Calculated properties

r²SCAN+rVV10 gives LaSe3 (Cmcm) a width of the photon-energy range with hyperbolic dispersion of 2.28 eV and an absorptive part ε2 of the interband dielectric function averaged from 800 to 2500 nm of 8.9.